Simulation summary

| compound | symmetry | case | method | result |
|---|---|---|---|---|
| Ti5MoRu4 | P4/mmm | (110) surface plane, 8.6 Å film | HSE06 | workfunction 4.55 eV |
| Ca2NiC2 | P-3m1 | V_C^×, 30-atom cell | HSE06 | density of states within about 0.4 eV of the Fermi energy 0.425 states/eV per atom |
| Sc4Ru3Ga | R-3m | - | PBEsol | density of states within about 0.4 eV of the Fermi energy 0.478 states/eV per atom |
| ordered Cd0.2Zn0.8S | Imm2 | (100) surface plane, 7.7 Å film | PBEsol | conduction band minimum below the vacuum level 3.81 eV |